DFT results

Ru5Rh (C2/m), (100) surface, 9.4 Å film
functional: DFT-PBEsol
work function: 4.72 eV

beta-InSe, Zr atom occupying an In lattice site, 1 in 16
functional: rVV10
remark: doubtful
net spin moment of the cell: 0.333 μB
largest spin moment on one atom: 0.126 μB

TaWMoN3 (P3), Sb atom occupying a Mo lattice site, 1 in 6
functional: DFT-PBEsol
density of states within about 0.4 eV of the Fermi level: 0.532 states/eV per atom

Hf4NbCN4 (R3m), neutral Hf vacancy (site 1 of 4), 30-atom cell
functional: HSEsol
density of states within about 0.4 eV of the Fermi level: 0.193 states/eV per atom

NiAgS4 (P2/c), neutral S vacancy (site 2 of 2), 24-atom cell
functional: r2SCAN+rVV10
density of states within about 0.4 eV of the Fermi level: 0.458 states/eV per atom

SrMgPdSi2 (I-4m2), (100) surface plane, 8.5 Å film
functional: DFT-PBEsol
surface energy: 1.13 J/m²

YAsS (Pnma), (010) surface plane, 7.5 Å film
functional: HISS
ionization energy: 5.37 eV

Zr4MnRh3 (P4/mmm), (110) surface, 9.1 Å film
functional: DFT-PBEsol
theoretical band gap: 0.00 eV

CuIn2S2Se2 (C2), neutral S vacancy, 35-atom cell
functional: DFT-r2SCAN
mean outward shift of the defect site's first shell of neighbours: 0.793 Å
largest shift of a host atom: 0.906 Å

Ta3Mo (Pmma), neutral Ta vacancy (site 2 of 3), 32-atom cell
functional: SCAN+rVV10
density of states within about 0.4 eV of the Fermi level: 0.910 states/eV per atom

FePt4 (I4/m)
functional: DFT (LDA)
remark: doubtful: it includes the strain energy of another functional's geometry
formation energy: -0.06 eV per atom

ScPtAg (P4/nmm), (100) surface plane, 8.7 Å film
functional: HSEsol+SOC
work function: 3.83 eV

ThCr2Si2-type LaCo2P2 (I4/mmm), (101) surface plane, 10.6 Å film
functional: DFT-PBEsol
density of states within about 0.2 eV of the Fermi level: 0.812 states/eV per atom
largest spin moment on one atom: 0.000 μB

IrSn2 (Fm-3m), Ti atom occupying a Sn lattice site, 1 in 16
functional: DFT-r2SCAN
density of states within about 0.4 eV of the Fermi level: 0.411 states/eV per atom

TiAuZn2 (F-43m)
functional: PET-OMat-S (machine-learned potential)
shear modulus (Hill average): 27.35 GPa
Young's modulus (Hill average): 75.99 GPa
elastic constant C11: 122.7 GPa
elastic constant C12: 110.3 GPa
elastic constant C44: 64.52 GPa
Poisson's ratio (Hill average): 0.389

HfTi4NbN6 (Pm), neutral N vacancy (next to 1 Hf and 5 Ti), 24-atom cell
functional: HISS
density of states within about 0.4 eV of the Fermi level: 0.300 states/eV per atom